ordered Ba₀.₅Sr₀.₅TiO₃ (Amm2, #38), +2.4% (001) biaxial strain, out-of-plane dimension fixed | SevenNet-l3i5+D3(BJ) (machine-learned potential) | wavenumber of the lowest-lying optical phonon at the Brillouin zone centre (negative if imaginary): -192.7 cm⁻¹
PdNi₂ (Immm, #71) | EAM (force field) | wavenumber of the lowest-lying optical phonon at the Brillouin zone centre (negative if imaginary): 138.0 cm⁻¹
HfS2, sheet | MS2 | wavenumber of the lowest-lying optical phonon at the Brillouin zone centre (negative if imaginary): 143.9 cm⁻¹
Co₃Ni₄Si₄ (P3m1, #156) | MACE-MPA-0 (machine-learned potential) | wavenumber of the lowest-lying optical phonon at the Brillouin zone centre (negative if imaginary): 72.97 cm⁻¹